Calculated properties

ZrVS4 (Pc), (010) surface, 6.0 Å film
functional: PBEsol
ionisation energy: 5.63 eV